Simulation summary

PET-MAD-S 1.6 (machine-learned potential) run on NbSiC2 (R3m, #160) finished: energy of formation = -0.02 eV/atom
PBE run on LiScCoH5 (P4/nmm, #129), (001) plane strained biaxially by -1.5% finished: energy relative to the unstrained cell = 1.963 meV/atom, mean in-plane stress, positive in tension = -2.265 GPa
r²SCAN run on HfZrCN (P4/mmm, #123) finished: energy of formation = -1.56 eV/atom
PBE run on Mo2TiCrN4 (P2/m, #10) finished: net moment = 0.00 μB/atom
PBE+D3(BJ) run on WHfS4 (P-6m2, #187) (remark: doubtful) finished: density of states within about 0.2 eV of the Fermi level = 0.152 states/eV per atom
RPBE run on AlB2-type zirconium diboride finished: density of states within about 0.2 eV of the Fermi level = 0.100 states/eV per atom
PBEsol run on PtPd2NiSi4 (Pm, #6), (001) plane strained biaxially by +0.75% finished: calculated band gap = 0.00 eV
HSE06 run on Na2LiNi3O6 (P-1), -3% biaxial strain in the (010) plane finished: largest spin moment on one atom = 0.872 μB